formula	space group	case	method	remark	result
theta-Al2O3	-	F substitutional on O, 3-coordinate O site, mean O–Al bond length 1.79 Å, spin-only moments 0 μB (charge +1) and 1 μB (charge 0), charge +1 in a higher-lying local minimum	HSE06 + one-dimensional multiphonon theory	one charge is never the lowest (negative U); from an extrapolated curve; other routes probably dominate; such values missed their lab check badly, and real capture can be far faster	direct non-radiative multiphonon capture cross-section for electrons at room temperature, defect initially in charge state +1 3.6e-17 cm²; direct non-radiative multiphonon capture cross-section for electrons at 150 K, defect initially in charge state +1 3.5e-19 cm²; direct non-radiative multiphonon capture cross-section for electrons at 450 K, defect initially in charge state +1 5e-16 cm²; nonradiative electron capture coefficient at room temperature, direct multiphonon emission, for a center initially in charge state +1 6.8e-10 cm³/s; local Arrhenius activation energy of the electron-capture cross-section σn at about 300 K, trap charge +1 before capture 0.18 eV
HfZrO4	Pc	C on O's site next to interstitial H, on the O site with 2 Hf + 2 Zr neighbours at a mean 2.19 Å, net spin 1 μB at charge -2 and 0 μB at charge -3, in a metastable form at charge -2	r²SCAN + one-dimensional multiphonon theory with HSE06 coupling	one charge is never the lowest (negative U); such values missed their lab check badly, and real capture can be far faster	direct non-radiative multiphonon capture cross-section for electrons at room temperature, defect initially in charge state -2 3.3e-23 cm²
Si	-	complex formed by a Ga substitutional and a Ga substitutional, total magnetic moment 1 μB for q = -1 and 0 μB for q = -2	DD-r²SCAN + one-dimensional multiphonon theory with HSE06 coupling	the pair isn't bound at some charges; from an extrapolated curve; other routes probably dominate; such values missed their lab check badly, and real capture can be far faster	direct nonradiative multiphonon hole capture cross section at room temperature, initial charge state -2 3.5e-21 cm²
4H-CSi	P63mc, hexagonal	complex formed by a P substitutional on C and a native C interstitial, C k-site, spin moment 0 μB at q = +3, 1 μB at q = +2, not the ground-state structure at q = +3 but a metastable one	HISS + one-dimensional multiphonon theory with HSE06 coupling	it has rearranged away from the named sites; the pair isn't bound at some charges; the carrier changes its orbital on the way; one vibration describes it poorly; the repulsion is overstated; such values missed their lab check badly, and real capture can be far faster	direct nonradiative multiphonon hole capture cross section at room temperature, initial charge state +2 2e-20 cm²
BN	F-43m, cubic	Cu substitutional on B, total magnetic moment 1 μB for q = -1 and 0 μB for q = -2	HSE06 + one-dimensional multiphonon theory	other routes probably dominate; such values missed their lab check badly, and real capture can be far faster	direct non-radiative multiphonon capture cross-section for electrons at room temperature, defect initially in charge state -1 1.8e-23 cm²; direct non-radiative multiphonon capture cross-section for electrons at 150 K, defect initially in charge state -1 2.5e-24 cm²; direct non-radiative multiphonon capture cross-section for electrons at 450 K, defect initially in charge state -1 5.9e-23 cm²; nonradiative electron capture coefficient at room temperature, direct multiphonon emission, for a center initially in charge state -1 3.3e-16 cm³/s; local Arrhenius activation energy of the electron-capture cross-section σn at about 300 K, trap charge -1 before capture 0.07 eV
CuAu-I ordered InGaAs2	P-4m2	As on Ga's site, net spin 0 μB at charge +2 and 1 μB at charge +1	DD-r²SCAN + one-dimensional multiphonon theory with HSE06 coupling	such values missed their lab check badly, and real capture can be far faster	direct non-radiative multiphonon capture cross-section for electrons at room temperature, defect initially in charge state +2 1.6e-14 cm²
AlN	-	K substitutional on Al, total magnetic moment 0 μB for q = 0 and 1 μB for q = -1	DD-r²SCAN + one-dimensional multiphonon theory with HSE06 coupling	the spin is unsure; may be a broken-symmetry spin state; from an extrapolated curve; other routes probably dominate; depends on where the coupling is taken; such values missed their lab check badly, and real capture can be far faster	direct nonradiative multiphonon hole capture cross section at room temperature, initial charge state -1 3.9e-18 cm²
monoclinic HfO2	P21/c, monoclinic	complex formed by a Mg substitutional on Hf and a Ti substitutional on Hf, total magnetic moment 0 μB for q = -2 and 1 μB for q = -3	HISS + one-dimensional multiphonon theory with HSE06 coupling	the pair isn't bound at some charges; such values missed their lab check badly, and real capture can be far faster	direct non-radiative multiphonon capture cross-section for electrons at room temperature, defect initially in charge state -2 1.9e-20 cm²